Computed values

When an O atom (bonded to 1 In, 1 Ga and 1 Zn at 1.84 to 2.13 Å) (the higher in coupling of 2 such) in amorphous InGaZnO<sub>4</sub> quenched at 270 K/ps (non-defective cell, melt-quench realization 5) is calculated with DFT-r2SCAN (remark: such values missed their lab check; a learned potential made the glass), the C_Q(¹⁷O) is 5.55 MHz and the asymmetry parameter of the nuclear quadrupole interaction is 0.65.
We ran r²SCAN+rVV10 on one H2 molecule in amorphous HfO2 (at one cell's lowest site, centred 1.44 Å from the nearest atom of the undisturbed glass, closest contact H to O 1.88 Å, at rest) (remark: a learned potential made the glass; bonds of the glass change; for the intact gas, which may also react with the glass) and found that its largest harmonic wavenumber of the guest species with the host immobilized is 4050 cm-1, its 2nd highest harmonic frequency of the guest (host atoms fixed) is 1060 cm-1, its guest harm. vib. freq. (3rd highest, glass fixed) is 950 cm-1, its harmonic vibrational frequency of the guest's 4th highest mode with the glass atoms frozen is 640 cm-1, its harmonic vibrational frequency of the guest's 5th highest mode with the glass atoms frozen is 420 cm-1 and its harmonic vibrational frequency of the guest's 6th highest mode with the glass atoms frozen is 310 cm-1.
We ran transition-state theory on ωB97M-V//r²SCAN+rVV10 on H2 adsorbed on amorphous SiO2 substrate (OH coverage 4.1 nm⁻²) on which Mo(CO)6 has reacted to give surface-bound Mo(CO)5 and free CO (1.45 nm² cell, gas at 10 Pa) (remark: not checked against measurements; one patch of a glass that a learned potential made; the slab has a lower form) and found that its log10 of the fractional coverage of physisorbed or chemisorbed intact molecules in equilibrium with the gas at 250 °C, not counting reactions is -6.5.
We ran rev-vdW-DF2//r²SCAN+rVV10 on the removal of one surface atom as SiF2(g) on Si(100)-(2×1), with one H on each dimer atom, after adsorbing 1.7 HF per nm² (1.18 nm² cell) (remark: not checked against measurements; a rebuilt layer, which a real surface needn't reach; an upper bound) and found that its removal energy at the easiest site found, with any ligands taken from the surface is 2.96 eV.
We ran rev-vdW-DF2 on the bond scission of adsorbed RuCl2(CO) that gives RuCl(CO)* and Cl* on ruthenium (0001) (remark: this method missed its lab check; the saddle is mainly another motion than the bond's breaking) and found that its activation barrier relative to the adsorbed reactant is 0.08 eV.